Compound  Symmetry  Case  Theory  Remark  Calculated electronic band gap [eV]  observed
tin(IV) oxide  No. 137  -  GW (G0W0 from r2SCAN)  -  2.61  SnO2 (phase not stated): band gap = 3.5 eV (before swift heavy ion irradiation)
CuHf₄GeN₂  No. 187  -  HSE06  -  0.00  -
AlInScN₃  No. 156  -  HSE06  -  2.87  -
B₆AlP₅As₂  No. 160  -  HSE06  -  0.00  -
cadmium metaborate  No. 66  -  HSE06  -  4.92  -
Ca3CoO6  C2/m  -  LDA  -  0.00  -
Ag₃SeF  No. 146  -  HSE06  -  1.22  -
ordered TiS₀.₅SeTe₀.₅  No. 156  -  HISS+SOC  -  0.00  -
ZnPbSSe  No. 186  at p = 1 GPa  r2SCAN+rVV10+SOC  -  0.69  -
Ge₂C  No. 119  -  HSE06  doubtful  0.39  -
Bi₂ScNaO₆  No. 146  (0001) biaxial strain, ε = -3%  PBEsol  -  0.94  -
GaInZn₃O₆  No. 160  -  HSE06  -  2.80  GaInZn3O6 (amorphous): optical gap = 2.95 eV (298 K, nominal target composition, film Zn content differs, Tauc plot)
HfCo₂Si₂  No. 139  ε_biax = +2% in the (110) plane, all other strains zero  HLE17  -  0.00  -
BaAsF  No. 63  (001) biaxial strain, ε = +1%  HSE06  -  0.00  -
ScZrN2  P4/mmm  -1% uniaxial strain along [110]  LAK  -  0.00  -
BiY₂KO₆  No. 146  at p = 8 GPa  evGW0@r2SCAN  -  3.98  -